K2IrBr5 in P4/mmm / PBEsol / mean density of states in a window of roughly ±0.2 eV centred on E_F 0.673 states/eV per atom
GeInMn2 in P4/mmm / PBEsol / mean density of states in a window of roughly ±0.2 eV centred on E_F 0.601 states/eV per atom / mean Fermi speed 3.062 10⁵ m/s / spin polarization near E_F -18.43 % / largest on-site spin moment 1.950 μB
InTi5 in Cmmm, +1.5% uniaxial strain parallel to [010] / AM05 / mean density of states in a window of roughly ±0.2 eV centred on E_F 1.375 states/eV per atom
Al4CoCuW2 in R-3m, at the lattice parameters of Ti2CoCuAl4 / r2SCAN / mean density of states in a window of roughly ±0.2 eV centred on E_F 0.653 states/eV per atom
Zr5S4 in I4/m / PBEsol / mean density of states in a window of roughly ±0.2 eV centred on E_F 0.722 states/eV per atom
Al4CoCu4Ni in Cm, 1.5 GPa / PBEsol / mean density of states in a window of roughly ±0.2 eV centred on E_F 0.537 states/eV per atom
AlGeMn6 in P-6m2 / PBEsol (remark: not the ground state) / mean density of states in a window of roughly ±0.2 eV centred on E_F 1.510 states/eV per atom / spin polarization near E_F 56.02 % / elastic stiffness constant C11 108.2 GPa / elastic stiffness constant C12 360.1 GPa / elastic stiffness constant C13 114.5 GPa / elastic stiffness constant C33 368.3 GPa
BiCdSbZn2 in P-3m1, biaxially strained by -1% in the (0001) plane / r2SCAN / mean density of states in a window of roughly ±0.2 eV centred on E_F 0.293 states/eV per atom / strain energy E_s 1.673 meV per atom / average in-plane stress (σ_xx + σ_yy)/2 (tensile > 0) -0.969 GPa